Q: What does DFT-r2SCAN give for Sc2HfZr3Al6 (Imm2)?
A: The formation enthalpy is -0.5 eV per atom.

Task: estimate the DFT-HSE06 result for Al₃Ga₂P₃Sb₂ (Imm2).
Answer: average volume per atom 24 Å³ per atom

Task: estimate the vdW-DF2 result for neutral V_Rb in CuK₂RbCs₂Sb₂ (R-3m) (relative to the pure elements, supercell of 32 atoms) (remark: doubtful: it includes the strain energy of another functional's geometry).
Answer: formation enthalpy 0.7 eV

Task: estimate the DFT (LDA) result for MoV₁₁ (Immm).
Answer: mean density of states in a window of roughly ±0.4 eV centred on E_F 1.536 states/eV per atom

Q: What does rev-vdW-DF2 give for the AlCu₃(11-20) surface (P3m1) (6.6 Å thick film)?
A: The mean density of states in a window of roughly ±0.2 eV centred on E_F is 0.243 states/eV per atom.

Q: What does rev-vdW-DF2 give for the Mo₅W₄Zr(101) surface (P4/mmm) (6.2 Å thick film) (remark: doubtful: it includes the strain energy of another functional's geometry)?
A: The surface energy γ is 3.6 J m⁻².

Task: estimate the DFT-HSE06 result for Ba_Cs in ThCs₂Cl₆ (Fm-3m) (substitution level 1/8) (remark: doubtful: it includes the strain energy of another functional's geometry).
Answer: ΔE_sub 1.7 eV

Task: estimate the PET-OMAD-S (machine-learned potential) result for GaMg₂ (P6₃/mmc).
Answer: formation enthalpy -0.1 eV per atom
In experiments on GaMg2 (P-62c), the formation enthalpy is -35.1 kJ/mol (referred to solid Mg and solid Ga).